First-principles data

Compound	Space group	System	Method	Remark	Result
InGaZnO4	P2/m	Co interstitial, cation-ordered structure, lowest-energy configuration along the migration path	r²SCAN	a rival form or path lies close; not checked against measurements	relaxation volume in charge state +2 with the Fermi level at the valence band maximum 20.3 Å3; trace of the relaxation volume tensor for q = +2, E_F at the CBM 26.6 Å3
Cu	Fm-3m	monovacancy	r²SCAN	-	ΔV_rel, 216-site supercell -4.0 Å3; vacancy-to-nearest-Cu distance 2.50 Å
corundum (Al2O3)	-	Pt interstitial, minimum-energy configuration at every charge state	DD-r2SCAN	not checked against measurements	relaxation volume in charge state +2 with the Fermi level at the valence band maximum 20.2 Å3; trace of the relaxation volume tensor for q = +2, E_F at the CBM 36.3 Å3; linear strain dependence of the formation energy under in-plane biaxial tension on (001), defect charge +2, Fermi level pinned at the valence band edge -255 meV/%; minimum ∂E_form/∂ε over orientations, uniaxial tension along [100] with lateral relaxation, charge state +2, Fermi level at E_v -153 meV/%; max ∂E_form/∂ε for [100] uniaxial stress, tension positive, maximum taken over orientations, charge state q = +2, ε_F = VBM -46 meV/%
B1 TiC	-	N replacing C	r²SCAN	not checked against measurements	Ω_rel -1.4 Å3; slope of the defect formation energy versus biaxial strain in the (001) plane (tensile positive) 36 meV/%; slope of defect formation energy vs. axial tensile strain, uniaxial stress in the [100] direction 14 meV/%
monoclinic HfO2	P21/c	Si on Hf's site next to a vacancy of O, in its lowest form at each charge	DD-r2SCAN	not checked against measurements	relaxation volume ΔV_rel of the 0 charge state 2.8 Å3; formation energy sensitivity to equibiaxial tensile strain in the (001) plane for the defect with charge 0, ∂E_form/∂ε 33 meV/%; ∂E_form/∂ε for [100] uniaxial loading with free lateral relaxation, tensile strain positive, charge 0 8 meV/%
diamond (C)	-	substitutional Sc, minimum-energy configuration at every charge state	DD-r2SCAN	the spin is unsure	relaxation volume in charge state +1 with the Fermi level at the valence band maximum 12.9 Å3; trace of the relaxation volume tensor for q = +1, E_F at the CBM 13.8 Å3; lower bound over defect orientations of the formation energy change per unit tensile biaxial strain in the (001) plane, charge +1, Fermi level at VBM -707 meV/%; maximum dE_f/dε over defect orientations for biaxial tensile strain in the (001) plane, q = +1, E_F at the VBM -657 meV/%; minimum ∂E_form/∂ε over orientations, uniaxial tension along [110] with lateral relaxation, charge state +1, Fermi level at E_v -476 meV/%; max ∂E_form/∂ε for [110] uniaxial stress, tension positive, maximum taken over orientations, charge state q = +1, ε_F = VBM -225 meV/%
monoclinic ZrO2	-	Ti interstitial, in the lowest-energy configuration along its migration path	r²SCAN	a rival form or path lies close; not checked against measurements	relaxation volume in charge state +4 with the Fermi level at the valence band maximum 12.0 Å3; trace of the relaxation volume tensor for q = +4, E_F at the CBM 12.5 Å3
Mo5Si3	I4/mcm	Si self-interstitial	r²SCAN	-	ΔV_rel, 192-site supercell 16.9 Å3; distance from the point-defect atom to the closest silicon atom 2.10 Å
A-La2O3	-	Ag interstitial, in the lowest-energy configuration along its migration path	r²SCAN	not checked against measurements	relaxation volume in charge state +1 with the Fermi level at the valence band maximum 12.3 Å3; trace of the relaxation volume tensor for q = +1, E_F at the CBM 12.6 Å3
α-MoSi2	I4/mmm	S replacing Mo	RPBE	not checked against measurements	Ω_rel 7.3 Å3; slope of the defect formation energy versus biaxial strain in the (001) plane (tensile positive) -114 meV/%; slope of defect formation energy vs. axial tensile strain, uniaxial stress in the [100] direction -43 meV/%
sinoite (Si2N2O)	-	O-site vacancy, minimum-energy configuration at every charge state	r²SCAN	not checked against measurements	relaxation volume in charge state -1 with the Fermi level at the valence band maximum -4.3 Å3; trace of the relaxation volume tensor for q = -1, E_F at the CBM -14.9 Å3
NiSi	Pnma	B trapped at a vacancy of Si, B next to 6 Ni and 2 Si	r²SCAN	rough, from a coarse k-mesh	Ω_rel -6.4 Å3
Mo	Im-3m	substitutional Ta	r²SCAN	-	ΔV_rel, 216-site supercell 2.0 Å3; distance from the point-defect atom to the closest molybdenum atom 2.75 Å; QTAIM charge of the Ta defect atom 0.61 e
Al	Fm-3m	Mn–vacancy pair, in the lowest-energy configuration along its migration path	RPBE	a rival form or path lies close; the same calculation in PBEsol missed its lab check	Ω_rel -12.7 Å3
tetragonal rutile SnO2	-	In replacing Sn adjacent to the H interstitial, minimum-energy configuration at every charge state	HSEsol	not checked against measurements	relaxation volume ΔV_rel of the 0 charge state 5.7 Å3; formation energy sensitivity to equibiaxial tensile strain in the (001) plane for the defect with charge 0, ∂E_form/∂ε -100 meV/%; strain derivative of the defect formation energy for uniaxial stress along [100] (tensile strain positive), charge state 0, minimum over defect orientations -47 meV/%; dE_f/dε for uniaxial stress ∥ [100] (ε > 0 in tension, q = 0, max. over orientations) 8 meV/%
B2 NiAl	-	Cr replacing Ni	RPBE	not checked against measurements	Ω_rel 4.9 Å3; solute local moment 2.6 μB; difference in total spin moment between the defective and perfect supercells, M(defect) − M(perfect) 3.3 μB; slope of the defect formation energy versus biaxial strain in the (001) plane (tensile positive) -31 meV/%; slope of defect formation energy vs. axial tensile strain, uniaxial stress in the [100] direction -9 meV/%